CsAgCdTe₂ [I4̄m2, #119] was studied in PBEsol, where its enthalpy of formation equals -0.57 eV per atom.
Hf₆NiPt [Pm3̄, #200] was studied in PBEsol, where its enthalpy of formation equals -0.30 eV per atom.
Within r2SCAN, YNbO₄ [I4₁/amd, #141] is found to have an enthalpy of formation of -3.40 eV per atom.
TaWCo₆ [I4mm, #107] was studied in SevenNet-0 (machine-learned potential), where its enthalpy of formation equals -0.14 eV per atom.
CuGeSe₂ [R3̄m, #166] was studied in PBEsol, where its enthalpy of formation equals -0.14 eV per atom. In experiments on CuGeSe2 (phase not stated), the formation enthalpy is -129 kJ/mol (298 K, EMF).
ZrIr₂Co [P4/mmm, #123] was studied in PBEsol, where its enthalpy of formation equals -0.54 eV per atom.
Au₂AgZn [P4/mmm, #123] was studied in r2SCAN, where its enthalpy of formation equals -0.16 eV per atom.
Within MS-PBEl, Ti3Zn [I4/mmm] (remark: doubtful: it includes the strain energy of another functional's geometry) is found to have an enthalpy of formation of -0.11 eV per atom.